Computed values

When the (001) surface of baddeleyite-type HfO2 (film thickness 5.3 Å) is calculated with PBEsol (remark: doubtful: a label or description may not fit the structure that was computed), the ionization energy is 7.13 eV.

When a neutral O vacancy in a sheet of IrO2 (36-atom cell) is calculated with HSE06 (remark: doubtful: this k-mesh is coarse for a metal), the work function is 7.38 eV.

We ran MACE-MPA-0+D3(BJ) (machine-learned potential) on KNaO6Ta2 (space group R3, No. 146) and found that its transverse speed of sound in a polycrystal is 2.563 km/s and its elastic Debye temperature is 351.1 K.

When a sheet of LaBiI6 is calculated with PBE, the electron affinity is 3.69 eV.

When the (001) surface of scheelite LaNbO4 (film thickness 5.9 Å) is calculated with PBE, the ionization energy is 6.82 eV.

We ran PBE0@PBE on a 2D sheet of BiSb3Se3Te3 (space group Cm, No. 8) (2-layer-thick film) and found that its electron affinity is 4.28 eV.

When the (11-20) surface of 3R-CuO2Y (film thickness 7.0 Å) is calculated with PBEsol, the electron affinity is 1.89 eV.

When I substituting for S in a sheet of Ge4SSe3 (1 in 4) is calculated with PBE (remark: doubtful: it includes the strain energy of another functional's geometry), the substitution energy is 0.99 eV.